DFT results

Q: What does SevenNet-l3i5 (machine-learned potential) give for beta-ZrSi?
A: The formation energy is -0.94 eV per atom.
In the lab, ZrSi (FeB type, Pnma) shows a formation enthalpy of -0.802 eV/atom (298 K).

Task: estimate the AM05 result for a sheet of Ge2 In1 S5 Sb1 (remark: doubtful).
Answer: electron affinity 4.66 eV